{"formula": "polar orthorhombic (Pca21) HfO2 with Ba on 3.12% of the cation sites and Ta on 6.25% of the cation sites", "case": "zero external stress, random alloy modelled by one Hf29Ta2BaO64 SQS", "xc": "LDA", "remark": "not checked against measurements", "Hill bulk modulus [GPa]": 223, "Hill shear modulus [GPa]": 112}
{"formula": "Al,Y-codoped polar orthorhombic (Pca2_1) HfO2 with Al on 3.12% and Y on 3.12% of the cation sites and compensating vacancies on 1.56% of the O sites", "case": "zero external stress, random alloy modelled by one Hf30AlYO63 SQS", "xc": "r2SCAN", "remark": "not checked against measurements", "Hill bulk modulus [GPa]": 203, "Hill shear modulus [GPa]": 105}
{"formula": "tetragonal P42/nmc HfO2 with Si and Sn substituting 6.25% and 6.25% of the cations, respectively", "case": "zero external stress, random alloy modelled by one Hf28Si2Sn2O64 SQS", "xc": "r²SCAN+rVV10", "remark": "not checked against measurements; the tetragonal cell is distorted, and is tetragonal only on average", "Hill bulk modulus [GPa]": 206, "Hill shear modulus [GPa]": 55}
{"formula": "lithium-doped HfO2, monoclinic P21/c polymorph, 6.25% cation-site substitution, 4.69% of O sites vacant as compensation", "case": "zero external stress, random alloy modelled by one Hf30Li2O61 SQS", "xc": "r²SCAN+rVV10", "remark": "not checked against measurements", "Hill bulk modulus [GPa]": 202, "Hill shear modulus [GPa]": 92}
{"formula": "monoclinic (P21/c) HfO2 with La on 12.5% of the cation sites and compensating vacancies on 3.12% of the O sites, with the dopants filling adjacent cation planes in turn, normal to the polar phase's c axis", "case": "stress-free, Hf28La4O62 cell", "xc": "r²SCAN+rVV10", "remark": "not checked against measurements", "Hill bulk modulus [GPa]": 166, "Hill shear modulus [GPa]": 85}
{"formula": "polar orthorhombic (Pca21) ZrO2 with Al on 3.12% of the cation sites and Cl on 1.56% of the anion sites", "case": "stress-free, one quasi-random Zr31AlO63Cl cell", "xc": "HSE06", "remark": "not checked against measurements", "Hill bulk modulus [GPa]": 188, "Hill shear modulus [GPa]": 99}
{"formula": "monoclinic ZrO2 (P21/c) alloyed with Mg and Nb at 6.25% and 12.5% of the metal sites, respectively", "case": "zero external stress, random alloy modelled by one Zr26Nb4Mg2O64 SQS", "xc": "r²SCAN+rVV10", "remark": "not checked against measurements", "Hill bulk modulus [GPa]": 165, "Hill shear modulus [GPa]": 90}
{"formula": "polar orthorhombic (Pca21) HfO2 with La on 6.25% of the cation sites and compensating vacancies on 1.56% of the O sites, with the dopants filling adjacent cation planes in turn, normal to the polar phase's b axis", "case": "stress-free, Hf30La2O63 cell", "xc": "LDA", "remark": "not checked against measurements", "Hill bulk modulus [GPa]": 218, "Hill shear modulus [GPa]": 108}